Calculated properties

When gaseous SiPhCl2⁺ (singlet, cation of: dichloro(phenyl)silicon) is calculated with ωB97X-D3(BJ), the r(Si-C) (center to ligand) is 1.777 Å, the r(Si-Cl) (center to ligand) is 1.963 Å, the C–Si–Cl interatomic angle is 122 degrees and the angle subtended at Si by two Cl atoms is 116 degrees. We ran ωB97X-D3(BJ) on gaseous Si(nPr)Cl3 (name: trichloro(propyl)silane) and found that its r(Si-C) (center to ligand) is 1.843 Å, its r(Si-Cl) (center to ligand) is 2.037 Å, its C–Si–Cl interatomic angle is 111 degrees and its angle subtended at Si by two Cl atoms is 108 degrees. We ran B3LYP-D4/C-PCM on the first transition state in the aqueous cleavage of the Si-C bond of Si(OH)F2-CH2SiH3 (a cluster model of SiC or SiCO) by HF2⁻ (3 further explicit waters, etchant at 1 mol/L, associative path; at this point: Si-F forms and Si-O forms) and found that its d(Si–C) for the bond to the leaving group is 1.877 Å and its imaginary frequency magnitude is 110 cm-1. We ran ωB97X-D3(BJ) on the TS for the homogeneous vapor-phase exchange of ligands that converts Ta(CH3)3Cl2 and Si2H6 into TaH(CH3)2Cl2 and CH3SiH2SiH3 (singlet-state reaction) and found that its r(Si–C) for the bond being formed is 2.22 Å and its Mayer's bond order for the nascent silicon-carbon bond is 0.55. We ran B3LYP-D4/C-PCM on the second transition state in the aqueous cleavage of the Si-C bond of Si(OH)3-CH2Cl (a cluster model of a low-k film, as made or after a plasma) by F⁻ (3 further explicit waters, etchant at 1 mol/L, associative path; at this point: Si-C breaks and H transfer) and found that its d(Si–C) for the bond to the leaving group is 2.811 Å and its imaginary frequency magnitude is 365 cm-1. When the TS for the homogeneous vapor-phase exchange of ligands that converts SiH(CH3)3 and AlCl3 into SiHCl(CH3)2 and Al(CH3)Cl2 (singlet-state reaction) is calculated with ωB97X-D3(BJ), the Si···C separation in the bond undergoing cleavage is 2.48 Å, the order of the breaking silicon-carbon bond from Mayer analysis is 0.40, the Al···Cl separation in the bond undergoing cleavage is 2.20 Å, the order of the breaking aluminum-chlorine bond from Mayer analysis is 0.78, the r(Si–Cl) for the bond being formed is 2.50 Å and the Mayer's bond order for the nascent silicon-chlorine bond is 0.46. When the reactant complex of the gas-phase insertion Si(CH3)3(N(CH3)2) + SiCl2 → CH3N(CH3)Si(CH3)2SiCl2CH3 (S = 0) is calculated with ωB97X-D3(BJ), the d(Si–C) for the bond broken by the reaction is 1.85 Å, the Mayer bond order for the silicon–carbon bond that undergoes cleavage in the reaction is 1.21, the interatomic distance for the Si-Si bond made in the reaction is 3.12 Å, the MBO(Si–Si) for the bond made in the reaction is 0.05, the Si-C bond distance (bond that forms during the reaction) is 3.50 Å and the Mayer bond order of the Si–C bond formed in the reaction is 0.00. We ran ωB97X-D3(BJ) on the gas-phase reaction SiCl3(CH2CH2CH3) + Si(CH3)(OSiH3)3 → SiCl2(CH3)(CH2CH2CH3) + SiCl(OSiH3)3 (second reactant: a molecular model of a methyl; surface modeled: a low-k organosilicate) and found that its Si-C bond length in the first product (bond formed by the reaction) is 1.85 Å, its Si–C Mayer bond order in the first product (new bond) is 1.18, its partial atomic charge (Hirshfeld) on Si in product 1 is 0.38 e, its interatomic distance R(Si-Cl) of the newly created bond in the second product is 2.06 Å, its Mayer bond order (MBO) of the newly formed Si–Cl bond in the second product is 1.12 and its Hirshfeld charge q(Si) at the reaction site of product 2 is 0.57 e. We ran ωB97X-D3(BJ) on gaseous SiMe(SiH3)⁻ (doublet, anion of: methyl(silyl)silicon) and found that its r(Si-C) (center to ligand) is 1.966 Å, its silicon–silicon distance is 2.345 Å and its C-Si-Si angle (at the central atom) is 94 degrees. We ran B3LYP-D4/C-PCM on the intermediate in the aqueous cleavage of the Si-C bond of Si(OH)3-CH2OH (a cluster model of a low-k film, as made or after a plasma) by HF2⁻ (3 further explicit waters, etchant at 1 mol/L, associative path; at this point: adduct) and found that its d(Si–C) for the bond to the leaving group is 1.898 Å, its new-bond length d(Si–F) is 1.779 Å and its bond angle between the newly attached and departing groups is 90 degrees. When the first transition state in the aqueous cleavage of the Si-C bond of Si(OH)3-C(SiH3)3 (a cluster model of SiC or SiCO) by HF2⁻ (3 further explicit waters, etchant at 1 mol/L, associative path; at this point: Si-F forms) is calculated with B3LYP-D4/C-PCM, the d(Si–C) for the bond to the leaving group is 1.874 Å, the imaginary frequency magnitude is 109 cm-1, the bond-forming Si–F distance is 2.362 Å and the entering group–reaction centre–leaving group angle is 83 degrees. We ran ωB97X-D3(BJ) on gaseous Si(vinyl)Cl2⁻ (singlet, anion of: dichloro(vinyl)silicon) and found that its r(Si-C) (center to ligand) is 1.915 Å, its r(Si-Cl) (center to ligand) is 2.212 Å, its C–Si–Cl interatomic angle is 95 degrees and its angle subtended at Si by two Cl atoms is 97 degrees. When the TS for the homogeneous vapor-phase exchange of ligands that converts In(CH3)3 and SiCl4 into In(CH3)2Cl and SiCl3CH3 (singlet-state reaction) is calculated with ωB97X-D3(BJ), the r(Si–C) for the bond being formed is 2.46 Å and the Mayer's bond order for the nascent silicon-carbon bond is 0.46. When the first transition state in the aqueous cleavage of the Si-C bond of Si(OSiH3)3-CH3 (a cluster model of a low-k organosilicate) by two HF (3 further explicit waters, etchant at 1 mol/L, its parts already together, associative path; at this point: Si-F forms and H transfer) is calculated with B3LYP-D4/C-PCM, the d(Si–C) for the bond to the leaving group is 1.854 Å, the imaginary frequency magnitude is 134 cm-1, the bond-forming Si–F distance is 2.097 Å and the entering group–reaction centre–leaving group angle is 85 degrees. We ran B3LYP-D4/C-PCM on the first transition state in the aqueous cleavage of the Si-C bond of Si(OH)3-CH3 (a cluster model of a low-k organosilicate) by NH2O⁻ (3 further explicit waters, etchant at 1 mol/L, associative path; at this point: Si-O forms) and found that its d(Si–C) for the bond to the leaving group is 1.861 Å, its imaginary frequency magnitude is 153 cm-1, its bond-forming Si–O distance is 2.307 Å and its entering group–reaction centre–leaving group angle is 83 degrees. We ran ωB97X-D3(BJ) on gaseous SiMe(OEt)⁺ (doublet, cation of: ethoxo(methyl)silicon) and found that its r(Si-C) (center to ligand) is 1.853 Å, its Si–O interatomic distance is 1.567 Å and its C–Si–O interatomic angle is 115 degrees. We ran ωB97X-D3(BJ) on the product complex of the gas-phase reaction Al(CH3CH(CH3)O)(CH3)2 + SiH(OSiH3)3 → AlH(CH3CH(CH3)O)(CH3) + Si(CH3)(OSiH3)3 (singlet; second reactant: a molecular model of a hydride; surface modeled: silica) and found that its Si-C bond distance (bond that forms during the reaction) is 1.83 Å and its Mayer bond order of the Si–C bond formed in the reaction is 1.25. When Si(OH)3-C2H5 dissolved in water (before reaction begins at the bond denoted by the dash) is calculated with B3LYP-D4/C-PCM, the d(Si–C) for the bond to the leaving group is 1.850 Å. When the transition state of the gas-phase ligand exchange Pt(MeCp)(CH3)3 + Si2H6 → PtH(MeCp)(CH3)2 + CH3SiH2SiH3 (singlet-state reaction) is calculated with ωB97X-D3(BJ), the r(Si–C) for the bond being formed is 3.09 Å and the Mayer's bond order for the nascent silicon-carbon bond is 0.05. When the transition state for the gas-phase protolysis reaction SiCl(CH3)3 + HCOOH → SiCl(CH3)2(OCHO) + CH4 (singlet-state reaction) is calculated with ωB97X-D3(BJ), the Si···C separation in the bond undergoing cleavage is 2.10 Å, the order of the breaking silicon-carbon bond from Mayer analysis is 0.69, the H···O separation in the bond undergoing cleavage is 1.33 Å, the order of the breaking hydrogen-oxygen bond from Mayer analysis is 0.37, the r(Si–O) for the bond being formed is 1.98 Å and the Mayer's bond order for the nascent silicon-oxygen bond is 0.63. When the intermediate in the aqueous cleavage of the Si-C bond of Si(OH)3-CH2SiH3 (a cluster model of SiC or SiCO) by water (4 further explicit waters, in pure water, associative path; at this point: adduct) is calculated with B3LYP-D4/C-PCM, the d(Si–C) for the bond to the leaving group is 1.886 Å. When the first transition state in the aqueous oxidation of the Si-C bond of Si(OH)3-CH2SiH3 (a cluster model of SiC or SiCO) by H2O2 (3 further explicit waters, etchant at 1 mol/L, multistep oxidation; at this point: Si-O forms and 2 H transfers) is calculated with B3LYP-D4/C-PCM, the d(Si–C) for the bond to the leaving group is 1.881 Å, the imaginary frequency magnitude is 550 cm-1, the bond-forming Si–O distance is 1.932 Å and the entering group–reaction centre–leaving group angle is 86 degrees. We ran B3LYP-D4/C-PCM on the second intermediate in the aqueous cleavage of the Si-C bond of Si(OH)F2-CH3 (a cluster model of a low-k organosilicate) by HF2⁻ (3 further explicit waters, etchant at 1 mol/L, associative path; at this point: adduct) and found that its d(Si–C) for the bond to the leaving group is 1.916 Å. We ran ωB97X-D3(BJ) on the transition state of the gas-phase reaction Al(CH3CH(CH3)O)(CH3)2 + cyclo[OSiH2OSiH2OSiH2OSiH2] → Al(OSiH2OSiH2OSiH2OSiH2CH3)(CH3CH(CH3)O)(CH3) (singlet path; second reactant: a molecular model of a siloxane ring of four Si; surface modeled: silica) and found that its r(Si–C) for the bond being formed is 2.14 Å and its Mayer's bond order for the nascent silicon-carbon bond is 0.67. When the first intermediate in the aqueous cleavage of the Si-C bond of Si(OH)3-C(SiH3)3 (a cluster model of SiC or SiCO) by HF (3 further explicit waters, etchant at 1 mol/L, associative path; at this point: adduct) is calculated with B3LYP-D4/C-PCM, the d(Si–C) for the bond to the leaving group is 1.904 Å, the new-bond length d(Si–F) is 1.763 Å and the bond angle between the newly attached and departing groups is 92 degrees. When the intermediate in the aqueous cleavage of the Si-C bond of Si(OH)3-CH3 (a cluster model of a low-k organosilicate) by water (helped by NH3) (3 further explicit waters, etchant at 1 mol/L, associative path; at this point: adduct) is calculated with B3LYP-D4/C-PCM, the d(Si–C) for the bond to the leaving group is 1.886 Å. When gaseous SiMe2(OH)⁺ (singlet, cation of: hydroxodimethylsilicon) is calculated with ωB97X-D3(BJ), the r(Si-C) (center to ligand) is 1.821 Å, the Si–O interatomic distance is 1.585 Å, the angle subtended at Si by two C atoms is 125 degrees, the smallest carbon–silicon–oxygen angle is 115 degrees and the largest angle subtended at Si by C and O is 120 degrees. We ran ωB97X-D3(BJ) on the transition state of the gas-phase reaction HfCp2Cl2 + SiH(NH2)3 → HfHCpCl2 + Si(NH2)3(cyclo[CHCHCHCHCH]) (singlet path; second reactant: a molecular model of a hydride on nitride; surface modeled: silicon nitride) and found that its r(Si–C) for the bond being formed is 2.23 Å and its Mayer's bond order for the nascent silicon-carbon bond is 0.51. We ran B3LYP-D4/C-PCM on the first transition state in the aqueous cleavage of the Si-C bond of Si(CH2SiH3)F2-CH2SiH3 (a cluster model of SiC or SiCO) by HF2⁻ (3 further explicit waters, etchant at 1 mol/L, associative path; at this point: Si-F forms) and found that its d(Si–C) for the bond to the leaving group is 1.851 Å, its imaginary frequency magnitude is 121 cm-1, its bond-forming Si–F distance is 2.297 Å and its entering group–reaction centre–leaving group angle is 82 degrees. When the transition state in the aqueous cleavage of the Si-C bond of Si(OH)3-CH=CH2 (a cluster model of a low-k film, as made or after a plasma) by water (3 further explicit waters, in pure water, direct path with no adduct; at this point: Si-O forms, Si-C breaks and 4 H transfers) is calculated with B3LYP-D4/C-PCM, the d(Si–C) for the bond to the leaving group is 2.113 Å, the imaginary frequency magnitude is 1124 cm-1, the bond-forming Si–O distance is 1.764 Å and the entering group–reaction centre–leaving group angle is 178 degrees. When the transition state of the gas-phase reaction HfCpCl3 + SiCl(OSiH3)3 → HfCl4 + Si(OSiH3)3(cyclo[CHCHCHCHCH]) (singlet path; second reactant: a molecular model of a chloride; surface modeled: silica) is calculated with ωB97X-D3(BJ), the r(Si–C) for the bond being formed is 2.15 Å and the Mayer's bond order for the nascent silicon-carbon bond is 0.48. When the gas-phase formation of SiCl2(CH3)2 and Al(CH3)Cl2 from SiCl(CH3)3 and AlCl3 via ligand exchange is calculated with ωB97X-D3(BJ), the first reactant's reacting Si–C bond length is 1.86 Å, the Mayer bond order of the reacting Si-C bond in the first reactant is 1.15, the Hirshfeld atomic charge on silicon in reactant 1 is 0.39 e, the reacting Al-Cl bond distance in reactant 2 is 2.07 Å, the Al–Cl Mayer bond order in the second reactant (reacting bond) is 1.27 and the Hirshfeld partial charge on the Al atom of the second reactant is 0.54 e.